Computed values

substrate-free HfO₂ film 6 cation layers thick, cut parallel to the (100) plane of the monoclinic P21/c crystal, at -1.5% biaxial strain, bare by one-shot HSE06 on r2SCAN+rVV10 orbitals and geometries (remark: not checked against measurements; the k-mesh can miss a band edge) → two-surface average ionization energy (IE) 8.32 eV, χ (mean of both faces) 2.80 eV, calculated energy gap (counting any surface states) 5.5 eV
substrate-free ZrO₂ film 6 cation layers thick, cut parallel to the (001) plane of the monoclinic P21/c crystal, 2×1 cell, bare by r2SCAN+rVV10 (remark: not checked against measurements; the k-mesh can miss a band edge) → two-surface average ionization energy (IE) 8.11 eV, χ (mean of both faces) 3.84 eV, calculated energy gap (counting any surface states) 4.3 eV
substrate-free Hf₀.₅Zr₀.₅O₂ film 8 cation layers thick, cut parallel to the (011) plane of the monoclinic P21/c crystal, Hf and Zr in alternate planes, at -1.5% biaxial strain, bare by HSE06 on r2SCAN+rVV10 geometries (remark: not checked against measurements; the k-mesh can miss a band edge) → ionization energy of the surface with the higher vacuum level 7.81 eV, surface ionization potential on the side where the vacuum level lies lower 7.67 eV, electron affinity of the surface with the higher vacuum level 2.43 eV, electron affinity of the surface with the lower vacuum level 2.29 eV, calculated energy gap (counting any surface states) 5.4 eV